We ran r²SCAN+rVV10 on CsF14NO2W2 (space group No. 205) and found that its heat of formation is -2.5 eV atom⁻¹.